Computed values

Crystal  Space group  Method  Computed E_g [eV]  experiment
Co4Si4TiV3  #6  DFT (PBE)  0.00  -
WSi2 (tungsten disilicide)  #123  RPBE  0.00  WSi2 (hexagonal, P6222): band gap = 0.4 eV (film, resistivity vs temperature)
ClFSn  #129  r2SCAN meta-GGA  2.69  -
AsPSiZn  #156  PBE+D3  0.00  -